Computed values

Calculations on the elementary step CH₃CH₂OH* → CH₂CH₂OH* + H* on EtCp-covered Mo(110) (2.3 EtCp nm⁻²) (supercell area of 1.75 nm²) with r2SCAN+rVV10//rev-vdW-DF2 (remark: not checked against measurements) yield a reaction energy (each species adsorbed separately) of -0.45 eV. With rev-vdW-DF2//r2SCAN+rVV10, we obtain for the etch step *Ga + *NH2 + HF(g) + HF(g) → *Ga-F + HF(g) + NH3(g) (HF turning NH2 into NH3, with a second HF as the proton's relay) on NH₂/H-terminated GaN(101̄0) (one NH₂ per surface Ga, one H per surface N) (cell area 0.99 nm²) (remark: not checked against measurements) a reaction energy (from the separated reactants to the separated products) of -0.89 eV, a reaction energy (from the separated reactants to the adsorbed products, before desorption) of -1.73 eV and a desorption energy of both gaseous products of 0.83 eV.